Calculated properties

[N12-SX] Hf₂SnAs₃ [P4̄m2]: calculated band gap = 0.0 eV
[HSE03+SOC] Mo4CuPt3 [Amm2]: calculated band gap = 0.0 eV
[r2SCAN+SOC] NbW₂MoC₄ [Cmm2]: calculated band gap = 0.0 eV
[HSE12s] Mg₄GeS₂O₃ [Cm]: calculated band gap = 3.0 eV
[DD-RSH-CAM] K₂CaIBr₃ [Cm], +2% uniaxial strain along [010]: calculated band gap = 6.2 eV
[DFT-LDA] CuAgHgGeS₄ [I4̄]: calculated band gap = 0.0 eV
[rSCAN] LaCuSb [P6₃/mmc]: calculated band gap = 0.0 eV
[r2SCAN-L] Sr₄GeTeI₂ [P2/m], +3% uniaxial strain along [100], other dimensions held: calculated band gap = 0.4 eV
[HSEsol] W₄TiC₅ [P6̄m2]: calculated band gap = 0.0 eV
[GGA-PBEsol] VIrSn [F4̄3m]: calculated band gap = 0.3 eV
[B3PW91] Zn2InAl3O8 [R-3m]: calculated band gap = 4.9 eV
[r2SCAN meta-GGA] AlZn [I4₁/amd]: calculated band gap = 0.0 eV
[GGA-PBEsol] MgCdZnSeS₂ [C2]: calculated band gap = 1.6 eV
[r2SCAN meta-GGA] Na₂ZrAs₂ [P3̄m1]: calculated band gap = 0.2 eV
[HSE12s] TaPt [Cmcm]: calculated band gap = 0.0 eV; vs expt.: TaPt (phase not stated): band gap 0 eV (a metal, no gap)
[DSH] Li₂MgZnN₂ [R3m], +3% shear strain between [11-20] and [1-100]: calculated band gap = 3.1 eV
[DSH] Ba2AlNbO6 [Fm-3m]: calculated band gap = 5.6 eV
[HSE06 hybrid DFT] Ca₃Nb₂O₈ [C2/m]: calculated band gap = 5.7 eV
[DFT-LDA] Hf₃PtS₃Se₅ [P3m1], -2% biaxial strain in the (0001) plane (remark: doubtful: the gap is so narrow that the bands may be crossed or inverted): calculated band gap = 0.0 eV
[N12-SX] Mg₂CdO₃ [Cmcm]: calculated band gap = 2.6 eV
[HISS+SOC] GaAlB2P4 [Amm2]: calculated band gap = 1.7 eV
[RS-DDH] Sr2SiO4 [Fddd]: calculated band gap = 7.2 eV
[HSE06 hybrid DFT] HfAuAl [F4̄3m], +1% biaxial strain in the (001) plane: calculated band gap = 0.9 eV
[HSEsol] BaPbCu₄O₆ [C2/m]: calculated band gap = 0.0 eV